Calculated properties

1. corundum-type Mg4Ta2O9: HSE06 static permittivity 12.1 [measured: static permittivity = 11.5 (ceramic, at microwave frequency)]